Computed values

Compound & Space group & Case & Method & Remark & ¹⁷O A-tensor eigenvalue of smallest magnitude [MHz] & ¹⁷O A-tensor eigenvalue of intermediate magnitude [MHz] & ¹⁷O principal hyperfine coupling constant (largest in magnitude) [MHz] & Core-polarization contribution to the ¹⁷O isotropic hyperfine coupling constant [MHz] \\
\hline
wurtzite ZnO & P6$_{3}$mc & Ag dopant on a Zn site complexed with a Sn dopant on a Zn site, charge +2, spin 1/2, about C1 symmetry, nucleus: O with 2 Zn at 1.95 to 1.99 Å, 1 Ag at 2.08 Å and 1 Sn at 2.15 Å, 2.08 Å from the atom with the most spin & HSE06 & - & 0.07 & -0.63 & -43.4 & 11.9 \\
anatase TiO$_{2}$ & I4$_{1}$/amd & Sc dopant on a Ti site, charge 0, spin 1/2, about C2v symmetry, nucleus: O with 2 Ti at 2.09 Å and 1 Sc at 2.24 Å, with the most spin & HSE06 & a lower, rearranged state exists & 79.4 & 81.0 & -307 & 111 \\
α-quartz GeO$_{2}$ & P3$_{1}$21 & Y dopant on a Ge site complexed with an interstitial H atom, charge +1, spin 1/2, about C1 symmetry, nucleus: O with 1 Ge at 1.70 Å and 1 Y at 2.06 Å, 3.0 Å from the atom with the most spin & HSE06 & a lower, rearranged state exists & -1.51 & -1.57 & -11.3 & 2.49 \\
monoclinic HfO$_{2}$ & - & C dopant on an O site complexed with a Lu dopant on a Hf site, charge 0, spin 1/2, on the O site with 3 Hf at a mean 2.08 Å, about C1 symmetry, nucleus: O with 1 C at 1.47 Å and 3 Hf at 2.21 to 2.22 Å, 1.47 Å from the atom with the most spin & HSE06 & - & 0.57 & 2.40 & -31.9 & 7.74 \\